{"compound": "amorphous InGaZnO4 with a low mass density of 5.53 g cm⁻³", "system": "O atom (bonded to 1 In, 1 Ga and 1 Zn; 3.63 Å from the defect) at an O vacancy holding one H (charge -1; as H on metal; the missing O was bonded to 1 In, 1 Ga and 2 Zn; nearest metals Zn at 1.9 Å, Ga at 1.9 Å, In at 2.3 Å, Zn at 2.4 Å and Ga at 3.5 Å)", "method": "DFT-r2SCAN", "remark": "such values missed their lab check; a learned potential made the glass; it may ionize in a larger cell; metals trap two of the electrons, and in HSE06 such forms are almost never as stable as charge +1", "C_Q(¹⁷O) [MHz]": 4.18, "asymmetry parameter η of the electric field gradient tensor": 0.19}
{"compound": "amorphous oxide with a metal composition of In:Ga:Zn = 3:1:1", "system": "O atom (bonded to 3 In; 3.49 Å from the defect) at interstitial H (charge -1; as H on metal; nearest metals In at 1.9 Å, In at 2.1 Å, In at 2.9 Å, In at 3.2 Å and In at 3.7 Å)", "method": "LAK on r²SCAN geometries", "remark": "such values missed their lab check; a learned potential made the glass; usually not the lowest form at this charge; includes a lasting rearrangement of the glass", "C_Q(¹⁷O) [MHz]": 4.37}
{"compound": "amorphous oxide with a metal composition of In:Ga:Zn = 3:1:2", "system": "O atom (bonded to 3 In and 1 Zn; 2.92 Å from the defect) at an O vacancy (charge 0; the missing O was bonded to 2 In and 2 Zn; nearest metals Zn at 1.7 Å, In at 2.0 Å, Zn at 2.3 Å, In at 2.5 Å and In at 3.2 Å)", "method": "LAK on r²SCAN geometries", "remark": "such values missed their lab check; a learned potential made the glass; it may ionize in a larger cell", "C_Q(¹⁷O) [MHz]": -1.99}
{"compound": "amorphous In-Ga oxide (In:Ga = 3:1)", "system": "O atom (bonded to 3 In and 1 Ga; 3.07 Å from the defect) at interstitial H (charge -1; as a hydroxyl; nearest metals In at 2.6 Å, In at 2.6 Å, In at 2.7 Å, Ga at 2.8 Å and Ga at 2.9 Å)", "method": "LAK on r²SCAN geometries", "remark": "such values missed their lab check; a learned potential made the glass; it may ionize in a larger cell; metals trap two of the electrons, and in HSE06 such forms are almost never as stable as charge +1", "C_Q(¹⁷O) [MHz]": -2.43}
{"compound": "amorphous oxide with a metal composition of In:Ga:Zn = 2:1:2", "system": "O atom (bonded to 2 Ga and 1 Zn at 1.81 to 2.01 Å), defect-free quenched configuration #1", "method": "HSE06 on r²SCAN geometries", "remark": "such values missed their lab check; a learned potential made the glass", "C_Q(¹⁷O) [MHz]": -5.06}
{"compound": "amorphous Ga-Zn oxide (Ga:Zn = 2:1)", "system": "O atom (of a hydroxyl; neighbours Ga at 1.95 Å (which has 5 O), Zn at 2.10 Å (4 O), Zn at 2.10 Å (5 O); H at 1.000 Å; 1.0 Å from the defect) at interstitial H (charge +1; as a hydroxyl; nearest metals Ga at 2.4 Å, Zn at 2.5 Å, Zn at 2.5 Å, Ga at 2.7 Å and Ga at 2.8 Å)", "method": "LAK on r²SCAN geometries", "remark": "such values missed their lab check; a learned potential made the glass", "C_Q(¹⁷O) [MHz]": -4.52, "asymmetry parameter η of the electric field gradient tensor": 0.61}
{"compound": "In-Ga-O in the amorphous phase (In:Ga at. ratio 1:1)", "system": "O atom (bonded to 3 In at 2.04 to 2.10 Å), defect-free quenched configuration #1", "method": "DFT-r2SCAN", "remark": "such values missed their lab check; a learned potential made the glass", "C_Q(¹⁷O) [MHz]": 5.17, "asymmetry parameter η of the electric field gradient tensor": 0.52}
{"compound": "amorphous In-Zn oxide (In:Zn = 1:3)", "system": "O atom (bonded to 1 In and 3 Zn; 3.42 Å from the defect) at interstitial H (charge +1; as a hydroxyl; nearest metals Zn at 2.4 Å, Zn at 2.4 Å, Zn at 2.5 Å, Zn at 2.9 Å and Zn at 2.9 Å)", "method": "LAK on r²SCAN geometries", "remark": "such values missed their lab check; a learned potential made the glass", "C_Q(¹⁷O) [MHz]": 4.44}
{"compound": "amorphous In-Ga-Zn oxide (In:Ga:Zn = 4:2:3)", "system": "O atom (bonded to 1 In, 1 Ga and 1 Zn at 1.84 to 2.20 Å), defect-free, quenched sample 1", "method": "r²SCAN with semicore states", "remark": "such values missed their lab check; a learned potential made the glass", "C_Q(¹⁷O) [MHz]": 4.92}
{"compound": "amorphous In-Zn oxide (In:Zn = 1:5)", "system": "O atom (neighbours Zn at 1.95 Å (which has 4 O), Zn at 2.04 Å (5 O), In at 2.15 Å (5 O), In at 2.24 Å (4 O); 2.93 Å from the defect) at an O vacancy holding one H (charge -1; as H on metal; the missing O was bonded to 3 In; nearest metals In at 2.1 Å, In at 2.1 Å, In at 2.3 Å, In at 3.5 Å and Zn at 3.5 Å)", "method": "DFT-r2SCAN", "remark": "such values missed their lab check; a learned potential made the glass; it may ionize in a larger cell; metals trap two of the electrons, and in HSE06 such forms are almost never as stable as charge +1; the sign means little, as η is near 1", "C_Q(¹⁷O) [MHz]": 1.58, "asymmetry parameter η of the electric field gradient tensor": 0.85}
{"compound": "amorphous In2O3", "system": "O atom (bonded to 4 In; 2.87 Å from the defect) at interstitial H (charge +1; as a hydroxyl; nearest metals In at 2.6 Å, In at 2.8 Å, In at 2.9 Å, In at 3.2 Å and In at 3.3 Å)", "method": "LAK on r²SCAN geometries", "remark": "such values missed their lab check; a learned potential made the glass", "C_Q(¹⁷O) [MHz]": -2.05}
{"compound": "amorphous In-Ga-Zn oxide (In:Ga:Zn = 1:1:4)", "system": "O atom (bonded to 1 In, 1 Ga and 2 Zn; 3.03 Å from the defect) at an O vacancy (charge +2; the missing O was bonded to 1 Ga and 3 Zn; nearest metals Zn at 2.2 Å, Zn at 2.4 Å, Ga at 2.4 Å, Zn at 2.6 Å and Ga at 3.1 Å)", "method": "LAK on r²SCAN geometries", "remark": "such values missed their lab check; a learned potential made the glass", "C_Q(¹⁷O) [MHz]": -1.04}